- Sr2Pt4InSb3 (P-4m2): r²SCAN ω$_p$ 4.55 eV, square root of the mean-square Fermi velocity 6.04 ×10⁵ m/s, figure of merit ρ$_{0λ}$ 15.1 ×10⁻¹⁶ Ω m², lowest Drude plasma frequency 3.62 eV, highest plasma frequency ω$_p$ in any direction 4.95 eV, electrical resistivity times electron mean free path (ρ·λ) for transport along the best axis 12.7 ×10⁻¹⁶ Ω m²
- MoOF2 (Immm): r2SCAN+U+rVV10 ω$_p$ 4.05 eV, square root of the mean-square Fermi velocity 8.88 ×10⁵ m/s, figure of merit ρ$_{0λ}$ 26.5 ×10⁻¹⁶ Ω m², lowest Drude plasma frequency 0.02 eV, highest plasma frequency ω$_p$ in any direction 7.01 eV, electrical resistivity times electron mean free path (ρ·λ) for transport along the best axis 8.85 ×10⁻¹⁶ Ω m²
- La$_5$TaN$_6$ (C2/m): r²SCAN ω$_p$ 3.54 eV, square root of the mean-square Fermi velocity 5.65 ×10⁵ m/s, figure of merit ρ$_{0λ}$ 22.9 ×10⁻¹⁶ Ω m², lowest Drude plasma frequency 3.30 eV, highest plasma frequency ω$_p$ in any direction 3.87 eV, electrical resistivity times electron mean free path (ρ·λ) for transport along the best axis 19.9 ×10⁻¹⁶ Ω m²
- Sc7Ir2S2 (Imm2): r²SCAN ω$_p$ 1.38 eV, square root of the mean-square Fermi velocity 1.68 ×10⁵ m/s, figure of merit ρ$_{0λ}$ 47.7 ×10⁻¹⁶ Ω m², lowest Drude plasma frequency 0.81 eV, highest plasma frequency ω$_p$ in any direction 2.08 eV, electrical resistivity times electron mean free path (ρ·λ) for transport along the best axis 22.2 ×10⁻¹⁶ Ω m²
- LaAcSn$_6$ (P4/mmm): r²SCAN ω$_p$ 6.64 eV, square root of the mean-square Fermi velocity 8.92 ×10⁵ m/s, figure of merit ρ$_{0λ}$ 11.0 ×10⁻¹⁶ Ω m², lowest Drude plasma frequency 6.53 eV, highest plasma frequency ω$_p$ in any direction 6.86 eV, electrical resistivity times electron mean free path (ρ·λ) for transport along the best axis 10.5 ×10⁻¹⁶ Ω m²
- NbVGaC (P$\bar{6}$m2): r²SCAN ω$_p$ 3.25 eV, square root of the mean-square Fermi velocity 3.41 ×10⁵ m/s, figure of merit ρ$_{0λ}$ 18.5 ×10⁻¹⁶ Ω m², lowest Drude plasma frequency 1.67 eV, highest plasma frequency ω$_p$ in any direction 3.80 eV, electrical resistivity times electron mean free path (ρ·λ) for transport along the best axis 14.0 ×10⁻¹⁶ Ω m²
- neodymium monobismuthide (Fm$\bar{3}$m): r2SCAN+rVV10 ω$_p$ 2.31 eV, square root of the mean-square Fermi velocity 7.58 ×10⁵ m/s, figure of merit ρ$_{0λ}$ 71.3 ×10⁻¹⁶ Ω m²
- Hf$_4$CoGa$_3$ (Pmm2): r²SCAN ω$_p$ 2.52 eV, square root of the mean-square Fermi velocity 2.89 ×10⁵ m/s, figure of merit ρ$_{0λ}$ 24.4 ×10⁻¹⁶ Ω m², lowest Drude plasma frequency 1.70 eV, highest plasma frequency ω$_p$ in any direction 3.26 eV, electrical resistivity times electron mean free path (ρ·λ) for transport along the best axis 14.8 ×10⁻¹⁶ Ω m²
- La$_3$Rh$_2$Si$_3$ (Cmcm): r²SCAN ω$_p$ 2.13 eV, square root of the mean-square Fermi velocity 2.42 ×10⁵ m/s, figure of merit ρ$_{0λ}$ 29.0 ×10⁻¹⁶ Ω m², lowest Drude plasma frequency 1.70 eV, highest plasma frequency ω$_p$ in any direction 2.70 eV, electrical resistivity times electron mean free path (ρ·λ) for transport along the best axis 18.9 ×10⁻¹⁶ Ω m²
- Y$_2$Nb$_2$GeSi (P4mm): r²SCAN ω$_p$ 3.43 eV, square root of the mean-square Fermi velocity 5.36 ×10⁵ m/s, figure of merit ρ$_{0λ}$ 24.0 ×10⁻¹⁶ Ω m², lowest Drude plasma frequency 2.24 eV, highest plasma frequency ω$_p$ in any direction 3.89 eV, electrical resistivity times electron mean free path (ρ·λ) for transport along the best axis 19.4 ×10⁻¹⁶ Ω m²
- SmAuAs2 (Cmce): r²SCAN ω$_p$ 3.48 eV, square root of the mean-square Fermi velocity 8.49 ×10⁵ m/s, figure of merit ρ$_{0λ}$ 37.3 ×10⁻¹⁶ Ω m², lowest Drude plasma frequency 1.10 eV, highest plasma frequency ω$_p$ in any direction 5.47 eV, electrical resistivity times electron mean free path (ρ·λ) for transport along the best axis 16.5 ×10⁻¹⁶ Ω m²
- Ca$_6$In$_5$N (R$\bar{3}$c): r²SCAN ω$_p$ 2.04 eV, square root of the mean-square Fermi velocity 3.02 ×10⁵ m/s, figure of merit ρ$_{0λ}$ 40.0 ×10⁻¹⁶ Ω m², lowest Drude plasma frequency 1.80 eV, highest plasma frequency ω$_p$ in any direction 2.44 eV, electrical resistivity times electron mean free path (ρ·λ) for transport along the best axis 30.9 ×10⁻¹⁶ Ω m²